Computed values

N on Se's site in GaSe (space group P-6m2) (site 2i at 2/3 1/3 0.15) was studied in r²SCAN+rVV10 with HSE06 band edges, where its number of unpaired electrons per defect of charge 0 equals 1 and its number of unpaired electrons per defect of charge -1 equals 0.00.
Within hybrid DFT (HSE06), As on Zn's site in LaZn3As3 (space group Pnma) (site 4c at 0.05 0.25 0.77) (remark: further charges may be stable) is found to have a (1+/0) level relative to the valence band maximum of 0.44 eV and a (1+/0) level's depth below the conduction band minimum of 0.00 eV.
Within hybrid DFT (HSE06), Ga on Sn's site next to Ga on Sn's site in alpha-SnO (space group P4/nmm) is found to have a (2+/0) level relative to the valence band maximum of 0.26 eV, a (2+/0) level's depth below the conduction band minimum of 0.35 eV, a (0/2-) level relative to the valence band maximum of 0.60 eV and a (0/2-) level's depth below the conduction band minimum of 0.01 eV.
Within r²SCAN+U, the (01-1) face of MgV4O10 (space group P-1) (top layer O (out of VO), then V (out of VO) and O) is found to have a surface energy γ of 0.68 J m⁻².
Within r²SCAN with HSE06 band edges, a B vacancy in Sr2BN2F (space group Pnma) is found to have a (1-/3-) level relative to the valence band maximum of 3.68 eV and a (1-/3-) level's depth below the conduction band minimum of 0.06 eV.
LiAlP2S6 (space group C2/c) was studied in hybrid DFT (HSE06), where its calculated bandgap in the monolayer limit equals 3.94 eV.
The (71-1) face of Al4TiO8 (space group C2/m) (top layer AlO2 (out of Al4TiO8), then Al3TiO6 (out of Al4TiO8) and Al4TiO8, from the bulk band edges) was studied in hybrid DFT (HSE06), where its ionisation energy equals 8.57 eV.
An Y vacancy in Y3ONS2 (space group C2/m) (crystallographic site 4i, (x, y, z) = (0.2, 0, 0.67)) was studied in r²SCAN with HSE06 band edges, where its (2-/3-) level relative to the valence band maximum equals 1.85 eV and its (2-/3-) level's depth below the conduction band minimum equals 1.39 eV.
Within hybrid DFT (HSE06), the (001) face of MgHf2O5 (space group Cmcm) (top layer O, then HfO, from the bulk band edges) is found to have an ionisation energy of 7.43 eV.
CaNb2F12 (space group C2) was studied in r²SCAN+rVV10, where its E_exfol equals 13.4 meV/Å^2, its E_exf equals 20 meV per atom, its interlayer binding energy for an energetically more favourable stacking equals 13.9 meV/Å^2 and its depth of the monolayer valence band maximum below the vacuum level equals 10.92 eV.
Within DFT (r2SCAN), the (111) face of fcc RhH (top layer a half layer of H, then Rh) is found to have a surface energy γ of 1.27 J m⁻².
Within r²SCAN+rVV10 with HSE06 band edges, a Li interstitial in 1T-ZrSe2 (space group P-3m1) is found to have a (1+/0) level relative to the valence band maximum of 0.96 eV and a (1+/0) level's depth below the conduction band minimum of 0.01 eV.
O vacancy in Na5Pr4Si4O16F (space group I-4) (site 8g at 0.2 0.77 0.05) was studied in DD-RSH-CAM (remark: further charges may be stable; 4f levels left out), where its (2+/0) level relative to the valence band maximum equals 5.26 eV and its (2+/0) level's depth below the conduction band minimum equals 3.08 eV.
An O vacancy in InVO4-V (4g position, fractional coordinates 0.29, 0.4, 0.04, growth environment where the defect forms most readily) was studied in r²SCAN with HSE06 band edges (remark: further charges may be stable), where its E_form (EF at midgap) equals -0.18 eV.
An Ag vacancy in Ag2TeO3 (space group P21/c) (Wyckoff position 4e at (0.26, 0.75, 0.89), chemical potentials fixed by the host's decomposition products) was studied in r²SCAN with HSE06 band edges (remark: further charges may be stable), where its ΔEf(q = 0) with the Fermi energy at the VBM equals 1.10 eV and its ΔEf(q = -1) with the Fermi energy at the VBM equals 1.71 eV.
Within DFT (r2SCAN), the (103) face of Ti2Bi (space group I4/mmm) (top layer a half layer of Ti, then Ti and Bi) is found to have a mean of the two principal surface stresses (tension positive) of 0.6 N/m.
Within r²SCAN+rVV10, Ni2MnSe3 (space group P21/m) is found to have an overall nucleus-to-nucleus thickness of the 2D sheet of 3.28 Å, a bulk layer spacing d of 5.96 Å and a nearest atom-pair distance across the interlayer gap of 3.54 Å.
The (001) face of NiRe2O8 (space group C2/m) (top layer O, then Re) was studied in r²SCAN+U+rVV10, where its site-projected magnetic moment of the outermost Ni atoms equals 1.73 μB.
Within r²SCAN with HSE06 band edges, substitutional Cl on the O site in hexagonal Li2O2 (space group P63/mmc) (in equilibrium with the competing phases the host would decompose into) is found to have a ΔEf(q = +1) with the Fermi energy at the VBM of 1.70 eV, a ΔEf(q = 0) with the Fermi energy at the VBM of 2.57 eV and a ΔEf(q = -1) with the Fermi energy at the VBM of 4.82 eV.
Within r²SCAN+rVV10, a neutral Nb vacancy in Nb2PS10 (space group P21212) (4c site (0.21, 0.75, 0.43), under Nb-rich conditions) is found to have an unrelaxed defect formation energy of 6.25 eV and a ΔM_net of 1 μB.
A native Ti interstitial in Hf2TiS6 (space group C2/m) was studied in hybrid DFT (HSE06) (remark: further charges may be stable), where its (4+/3+) level relative to the valence band maximum equals 1.23 eV, its (4+/3+) level's depth below the conduction band minimum equals 0.08 eV, its (3+/2+) level relative to the valence band maximum equals 1.26 eV, its (3+/2+) level's depth below the conduction band minimum equals 0.04 eV, its (2+/1+) level relative to the valence band maximum equals 1.29 eV and its (2+/1+) level's depth below the conduction band minimum equals 0.02 eV.
Within r²SCAN with HSE06 band edges, substitutional F on the O site in Sr2GaSbO6 (space group I4/m) (Wyckoff site 4e at 0, 0, 0.25, growth conditions giving the lowest defect formation energy) is found to have an E_form (EF at midgap) of -0.09 eV.
Within r²SCAN with HSE06 band edges, substitutional Cu on the Mg site in K2MgH4 (space group I4/mmm) (in equilibrium with the competing phases the host would decompose into) (remark: further charges may be stable) is found to have a ΔEf(q = +3) with the Fermi energy at the VBM of -1.14 eV, a ΔEf(q = +2) with the Fermi energy at the VBM of -0.50 eV, a ΔEf(q = +1) with the Fermi energy at the VBM of 0.23 eV, a ΔEf(q = 0) with the Fermi energy at the VBM of 2.65 eV and a ΔEf(q = -1) with the Fermi energy at the VBM of 5.43 eV.
Within r²SCAN with HSE06 band edges, P on Si's site in CuInSiS4 (space group I-4) (remark: further charges may be stable) is found to have a zero-phonon line for hole capture in charge state -1 of 2.05 eV, an E_rel (h⁺ capture at q = -1) of 0.59 eV, a mean phonon energy of the q → q + 1 hole-capture transition with q = -1 of 24 meV, a lower bound to the Huang-Rhys S factor for hole capture at a centre in charge state -1 of 24.7, a classical barrier height Eb for nonradiative h⁺ capture at q = -1 of 0.91 eV and a PL peak position for radiative hole capture by the -1 charge state of 1.46 eV.
The (0001) face of Ba4Nb3O12 (space group P63mc) (top layer Ba, then 3 O) was studied in DFT (r2SCAN), where its workfunction equals 5.17 eV.
Interstitial O in GaNbO4 (space group C2/m) was studied in r²SCAN with HSE06 band edges, where its spectral width of the emission at T = 300 K (h⁺ capture, initial q = -2) equals 0.66 eV.
Substitutional O on the F site in CsSbF6 (space group R-3) (in the growth environment that most promotes this defect) was studied in r²SCAN with HSE06 band edges, where its E_form (EF at midgap) equals 2.01 eV.
Within r²SCAN with HSE06 band edges, F on O's site in monoclinic WO3 (space group P21/c) (site 4e at 0.02 0.24 0.74, in the growth that favours it most) (remark: further charges may be stable) is found to have an E_form (EF at midgap) of -1.39 eV.
Within hybrid DFT (HSE06), the (010) surface of YAlS3 (space group Pnma) (ending in half a plane of Al over S, from the bulk band edges) is found to have an electron affinity χ of 3.17 eV.
Within r²SCAN+rVV10, LiAg2UCl8 (space group P2/m) is found to have a net spin moment of 0.00 μ_B/atom.
The (100) face of HgZn3Te4 (space group Pmn21) (top layer Te, then 2 Zn, from the bulk band edges) was studied in hybrid DFT (HSE06), where its electron affinity χ equals 3.78 eV.
The (11-23) surface of SrCa8Sb6 (space group R-3) (ending in 3 Ca over 3 Sb) was studied in r²SCAN+rVV10, where its mean of the two principal surface stresses (tension positive) equals 0.7 N/m.